Computed values

r2SCAN run on polar orthorhombic (Pca21) HfO2 with Nd on 12.5% of the cation sites and compensating vacancies on 3.12% of the O sites, stress-free, one quasi-random Hf28Nd4O62 cell, single domain, axis 1 the long one and 3 along the polarization as counted from fluorite (remark: not checked against measurements; the polar phase is strongly distorted) finished: piezoelectric strain coefficient d33 = -0.5 pm/V, piezoelectric strain coefficient d31 = -1.1 pm/V, piezoelectric strain coefficient d32 = -1.2 pm/V, piezoelectric strain coefficient d15 = 2.0 pm/V, piezoelectric strain coefficient d24 = 9.0 pm/V, film piezoelectric modulus d33,f under substrate clamping, along c = -1.13 pm/V
HSE06 run on wz-GaN:Ca,Ge with 8.33% Ca and 8.33% Ge as percentages of all cation sites, cell and ions relaxed to zero stress, one Ga40Ca4Ge4N48 SQS cell, single ferroelectric domain (remark: the same calculation in r2SCAN+rVV10 missed its lab check) finished: piezoelectric strain coefficient d33 = 3.3 pm/V, piezoelectric strain coefficient d31 = -1.6 pm/V, piezoelectric strain coefficient d15 = -3.7 pm/V, film piezoelectric modulus d33,f under substrate clamping, along c = 2.31 pm/V
HSE06 run on Gd-doped wurtzite AlN with Gd on 16.7% of cation sites, cell and ions relaxed to zero stress, one Al40Gd8N48 SQS cell, single ferroelectric domain (remark: the same calculation in r2SCAN+rVV10 missed its lab check) finished: piezoelectric strain coefficient d33 = 8.3 pm/V, piezoelectric strain coefficient d31 = -3.7 pm/V, piezoelectric strain coefficient d15 = -4.3 pm/V, film piezoelectric modulus d33,f under substrate clamping, along c = 5.40 pm/V
r²SCAN+rVV10 run on wz-GaN:Ca,Nb with 33.3% Ca and 16.7% Nb as percentages of all cation sites, cell and ions relaxed to zero stress, one Ga24Ca16Nb8N48 SQS cell, single ferroelectric domain (remark: this method missed its lab check; uncertain, as one strain is very soft; functionals disagree widely) finished: piezoelectric strain coefficient d33 = 24.5 pm/V
r2SCAN run on wz-Al0.67Sc0.33N:Ca,Ti with 2.08% Ca and 2.08% Ti as percentages of all cation sites, cell and ions relaxed to zero stress, one Al30Sc16TiCaN48 SQS cell, single ferroelectric domain (remark: the same calculation in r2SCAN+rVV10 missed its lab check) finished: piezoelectric strain coefficient d33 = 23.3 pm/V, piezoelectric strain coefficient d31 = -8.3 pm/V, piezoelectric strain coefficient d15 = -2.3 pm/V, film piezoelectric modulus d33,f under substrate clamping, along c = 12.52 pm/V
r²SCAN+rVV10 run on wurtzite ZnO with Na on 16.7% of the cation sites and Al on 16.7% of the cation sites, stress-free, one quasi-random Zn32Na8Al8O48 cell, single domain (remark: this method missed its lab check) finished: piezoelectric strain coefficient d33 = 15.1 pm/V, piezoelectric strain coefficient d31 = -6.9 pm/V, piezoelectric strain coefficient d15 = -12.5 pm/V, film piezoelectric modulus d33,f under substrate clamping, along c = 7.41 pm/V
r²SCAN+rVV10 run on wurtzite Zn0.67Mg0.33O with Be on 8.33% of the cation sites, stress-free, one quasi-random Zn28Mg16Be4O48 cell, single domain (remark: this method missed its lab check) finished: piezoelectric strain coefficient d33 = 14.5 pm/V, piezoelectric strain coefficient d31 = -6.6 pm/V, piezoelectric strain coefficient d15 = -9.6 pm/V, film piezoelectric modulus d33,f under substrate clamping, along c = 7.29 pm/V
PBEsol run on wurtzite GaN with Zn on 6.25% of the cation sites and Mo on 2.08% of the cation sites, stress-free, one quasi-random Ga44Zn3MoN48 cell, single domain (remark: the same calculation in r2SCAN+rVV10 missed its lab check) finished: piezoelectric strain coefficient d33 = 2.9 pm/V, piezoelectric strain coefficient d31 = -1.6 pm/V, piezoelectric strain coefficient d15 = -3.2 pm/V, film piezoelectric modulus d33,f under substrate clamping, along c = 2.10 pm/V
PBEsol run on B-doped wurtzite AlN with B on 25% of cation sites, cell and ions relaxed to zero stress, one Al36B12N48 SQS cell, single ferroelectric domain (remark: the same calculation in r2SCAN+rVV10 missed its lab check) finished: piezoelectric strain coefficient d33 = 4.5 pm/V, piezoelectric strain coefficient d31 = -2.3 pm/V, piezoelectric strain coefficient d15 = -1.8 pm/V, film piezoelectric modulus d33,f under substrate clamping, along c = 3.07 pm/V
PBEsol run on wurtzite Al0.75Sc0.25N with Be on 12.5% of the cation sites and compensating vacancies on 4.17% of the N sites, cell and ions relaxed to zero stress, one Al30Sc12Be6N46 SQS cell, single ferroelectric domain (remark: the same calculation in r2SCAN+rVV10 missed its lab check; functionals disagree widely) finished: piezoelectric strain coefficient d33 = 25.1 pm/V, film piezoelectric modulus d33,f under substrate clamping, along c = 13.58 pm/V
r²SCAN+rVV10 run on wurtzite-phase ZnO in which selenium occupies 8.33% of the anion positions, Zn48O44Se4 supercell, cell relaxed to zero stress, no domain walls (remark: this method missed its lab check) finished: piezoelectric strain coefficient d33 = 11.6 pm/V, piezoelectric strain coefficient d31 = -5.9 pm/V, piezoelectric strain coefficient d15 = -13.9 pm/V, film piezoelectric modulus d33,f under substrate clamping, along c = 5.83 pm/V
PBEsol run on wurtzite GaN with Zn on 25% of the cation sites and Zr on 25% of the cation sites, stress-free, one quasi-random Ga24Zn12Zr12N48 cell, single domain (remark: the same calculation in r2SCAN+rVV10 missed its lab check) finished: piezoelectric strain coefficient d33 = 28.2 pm/V, piezoelectric strain coefficient d31 = -10.2 pm/V, piezoelectric strain coefficient d15 = -4.2 pm/V, film piezoelectric modulus d33,f under substrate clamping, along c = 15.53 pm/V
HSE06 run on polar orthorhombic (Pca21) HfO2 with Gd on 3.12% of the cation sites and F on 1.56% of the anion sites, stress-free, one quasi-random Hf31GdO63F cell, single domain, axis 1 the long one and 3 along the polarization as counted from fluorite (remark: not checked against measurements) finished: piezoelectric strain coefficient d33 = -1.7 pm/V, piezoelectric strain coefficient d31 = -3.9 pm/V, piezoelectric strain coefficient d32 = -1.5 pm/V, piezoelectric strain coefficient d15 = -3.5 pm/V, piezoelectric strain coefficient d24 = 5.5 pm/V, film piezoelectric modulus d33,f under substrate clamping, along c = -3.20 pm/V
PBEsol run on polar orthorhombic (Pca21) HfO2 with Co on 6.25% of the cation sites and compensating vacancies on 3.12% of the O sites, stress-free, one quasi-random Hf30Co2O62 cell, single domain, axis 1 the long one and 3 along the polarization as counted from fluorite (remark: not checked against measurements) finished: piezoelectric strain coefficient d33 = -1.5 pm/V, piezoelectric strain coefficient d31 = -3.0 pm/V, piezoelectric strain coefficient d32 = -2.5 pm/V, piezoelectric strain coefficient d15 = -3.0 pm/V, piezoelectric strain coefficient d24 = 7.1 pm/V, film piezoelectric modulus d33,f under substrate clamping, along c = -3.17 pm/V
r2SCAN run on w-AlN:Sc with Sc at 16.7% of cation sites, located in every other (0001) cation plane, Al40Sc8N48 supercell, cell relaxed to zero stress, no domain walls finished: piezoelectric strain coefficient d33 = 8.5 pm/V, piezoelectric strain coefficient d31 = -3.3 pm/V, piezoelectric strain coefficient d15 = -2.7 pm/V, film piezoelectric modulus d33,f under substrate clamping, along c = 5.85 pm/V
PBEsol run on Sc-doped wurtzite GaN (25% of cations replaced), dopants in full columns along [0001], Ga36Sc12N48 supercell, cell relaxed to zero stress, no domain walls (remark: the same calculation in r2SCAN+rVV10 missed its lab check) finished: piezoelectric strain coefficient d33 = 7.7 pm/V, piezoelectric strain coefficient d31 = -3.2 pm/V, piezoelectric strain coefficient d15 = -3.7 pm/V, film piezoelectric modulus d33,f under substrate clamping, along c = 5.01 pm/V
r2SCAN run on Pca2₁ Hf0.5Zr0.5O2 with 12.5% Ga on cation sites, compensated by vacancies on 3.12% of O sites, stress-free, one Hf14Zr14Ga4O62 SQS, monodomain, 1 = long axis, 3 = polarization direction with fluorite as the nonpolar reference (remark: not checked against measurements; the polar phase is strongly distorted) finished: piezoelectric strain coefficient d33 = -1.8 pm/V, piezoelectric strain coefficient d31 = -4.0 pm/V, piezoelectric strain coefficient d32 = -2.4 pm/V, piezoelectric strain coefficient d15 = -3.3 pm/V, piezoelectric strain coefficient d24 = 8.1 pm/V, film piezoelectric modulus d33,f under substrate clamping, along c = -3.60 pm/V
PBEsol run on wurtzite GaN with Er on 50% of the cation sites, stress-free, one quasi-random Ga24Er24N48 cell, single domain (remark: the same calculation in r2SCAN+rVV10 missed its lab check; uncertain, as one strain is very soft) finished: piezoelectric strain coefficient d33 = 40.2 pm/V, piezoelectric strain coefficient d31 = -17.1 pm/V, piezoelectric strain coefficient d15 = -2.5 pm/V
r²SCAN+rVV10 run on wurtzite GaN with Yb on 25% of the cation sites, stress-free, one quasi-random Ga36Yb12N48 cell, single domain (remark: this method missed its lab check) finished: piezoelectric strain coefficient d33 = 10.5 pm/V, piezoelectric strain coefficient d31 = -4.5 pm/V, piezoelectric strain coefficient d15 = -4.2 pm/V, film piezoelectric modulus d33,f under substrate clamping, along c = 6.31 pm/V
LDA run on Pca2₁ ZrO2 with 9.38% Mg on cation sites, compensated by vacancies on 4.69% of O sites, stress-free, one Zr29Mg3O61 SQS, monodomain, 1 = long axis, 3 = polarization direction with fluorite as the nonpolar reference (remark: not checked against measurements; a more distorted form of the stress-free polar phase is lower; functionals disagree widely) finished: piezoelectric strain coefficient d33 = -0.5 pm/V, film piezoelectric modulus d33,f under substrate clamping, along c = 0.52 pm/V
r²SCAN+rVV10 run on In-doped wurtzite Al0.67Sc0.33N with In on 4.17% of cation sites, cell and ions relaxed to zero stress, one Al30Sc16In2N48 SQS cell, single ferroelectric domain (remark: this method missed its lab check) finished: piezoelectric strain coefficient d33 = 22.7 pm/V, piezoelectric strain coefficient d31 = -8.3 pm/V, piezoelectric strain coefficient d15 = -2.5 pm/V, film piezoelectric modulus d33,f under substrate clamping, along c = 12.03 pm/V
r2SCAN run on Pca2₁ HfO2 with 9.38% Ca on cation sites, compensated by vacancies on 4.69% of O sites, stress-free, one Hf29Ca3O61 SQS, monodomain, 1 = long axis, 3 = polarization direction with fluorite as the nonpolar reference (remark: not checked against measurements; the polar phase is strongly distorted; a more distorted form of the stress-free polar phase is lower) finished: piezoelectric strain coefficient d33 = 0.0 pm/V, piezoelectric strain coefficient d31 = 2.3 pm/V, piezoelectric strain coefficient d32 = -3.8 pm/V, piezoelectric strain coefficient d15 = 4.4 pm/V, piezoelectric strain coefficient d24 = 8.1 pm/V, film piezoelectric modulus d33,f under substrate clamping, along c = -0.72 pm/V
PBEsol run on wurtzite GaN with Zn on 12.5% of the cation sites and Sn on 12.5% of the cation sites, stress-free, one quasi-random Ga36Zn6Sn6N48 cell, single domain (remark: the same calculation in r2SCAN+rVV10 missed its lab check; the gap is narrow, which makes responses unsure) finished: piezoelectric strain coefficient d33 = 3.7 pm/V, piezoelectric strain coefficient d31 = -1.9 pm/V, piezoelectric strain coefficient d15 = -4.0 pm/V, film piezoelectric modulus d33,f under substrate clamping, along c = 2.66 pm/V
PBEsol run on wurtzite ZnO with Li on 8.33% of the cation sites and In on 8.33% of the cation sites, stress-free, one quasi-random Zn40Li4In4O48 cell, single domain (remark: the same calculation in r2SCAN+rVV10 missed its lab check; the gap is narrow, which makes responses unsure) finished: piezoelectric strain coefficient d33 = 15.4 pm/V, piezoelectric strain coefficient d31 = -7.3 pm/V, piezoelectric strain coefficient d15 = -14.7 pm/V, film piezoelectric modulus d33,f under substrate clamping, along c = 7.25 pm/V